DFT results

At the r²SCAN on PBEsol geometries level, Ni randomly substituted for Ru in ruthenium (P63/mmc) (12.0 for every 100 atomic sites of the perfect crystal) shows an approximate Ru share of the projected DOS at the Fermi level of 85 % and an approximate Ni share of the projected DOS at the Fermi level of 15 %.